Simulation summary

Within HSE06, Sn3As4 (P-43m) is found to have an optical dielectric constant of 14.4, a real part of the refractive index of 3.79, a birefringence δ of 0.000, a reflectance R (hν < Eg) of 0.339 and a high-frequency polarizability α∞ of 37.6 Å³ per formula unit.

RbLiU2S5 (I4/mcm) (at 300 K) was studied in r²SCAN, where its phonon thermal conductivity (κph) equals 1.9 W m-1 K-1, its lattice contribution to thermal conductivity in the isotopically pure limit equals 1.9 W m-1 K-1, its κ_lat (grain size 100 nm) equals 1.4 W m-1 K-1, its thermal diffusivity due to phonons equals 1.1 mm²/s, its isochoric heat capacity Cv equals 1.65 MJ/(m³ K) and its heat-capacity-weighted anharmonic linewidth (% of frequency) equals 3.4.

Within r2SCAN+SOC, holes in Sr9Cu2Zn4O14 (C2/m) (remark: The holes are so heavy that they may hop rather than move in bands, which the calculation assumes) is found to have a Seebeck coefficient α for a doping density of 1e+18/cm³ at 600 K of 769 μV K⁻¹, a Seebeck coefficient α for a doping density of 1e+19/cm³ at 600 K of 571 μV K⁻¹, a Seebeck coefficient α for a doping density of 1e+20/cm³ at 600 K of 373 μV K⁻¹ and a Seebeck coefficient α for a doping density of 1e+21/cm³ at 600 K of 178 μV K⁻¹.

Within r2SCAN+SOC, free carriers (electrons) in YTa3N6 (P21/m) (remark: The undoped crystal's own electrons and holes change the coefficient by 10 μV/K or more up to 10¹⁸ per cm³ at 900 K, and the second set's often at heavier doping and lower temperature too. Those values hang on the gap, and on giving electrons and holes the same relaxation time. r2SCAN usually makes a gap too narrow. HSE06 gives these bands a gap of 1.29 eV) is found to have a Seebeck coefficient α for a doping density of 1e+18/cm³ at 900 K of -326 μV K⁻¹, a Seebeck coefficient α for a doping density of 1e+19/cm³ at 900 K of -410 μV K⁻¹, a Seebeck coefficient α for a doping density of 1e+20/cm³ at 900 K of -225 μV K⁻¹ and a Seebeck coefficient α for a doping density of 1e+21/cm³ at 900 K of -55 μV K⁻¹.